DFT results

PH3 adsorbed on fluorinated β-Ga2O3(010) with 2.9 terminal and 8.7 bridging F per nm², intact molecule, surface coverage 0.73 nm^-2 by ωB97M-V//r2SCAN+rVV10 (remark: not checked against measurements; the surface is metastable, as it has a lower form; a bond of the surface opens) -> adsorption energy, negative when adsorption is favourable -1.36 eV